First-principles data

## Si(100)-(2×1), with one Cl on each dimer atom, F atom (in F2Si; bonded to Si; one of 2 alike) of reacted SiF2 (turned into ClF2Si (with Cl from the slab, on Si)), coverage 0.85 per nm²
r²SCAN+rVV10 results
remark: other products may be lower
bond distance R(F–Si): 1.58 Å
z coordinate relative to the highest non-hydrogen atom of the slab without adsorbate: 0.5 Å